Simulation summary

Task: estimate the r2SCAN meta-GGA result for ordered InP0.25As0.75 (P-4m2).
Answer: single-crystal elastic constant C33 86.57 GPa, single-crystal elastic constant C44 40.23 GPa, ν (Hill average) 0.285, empirical Vickers hardness estimate 4.581 GPa, aggregate compressional wave velocity V_P 4.346 km s⁻¹ and v_t (polycrystal) 2.383 km s⁻¹

Task: estimate the rSCAN result for Ga2AlAs3 (P-3m1).
Answer: atomic volume 19 A^3/atom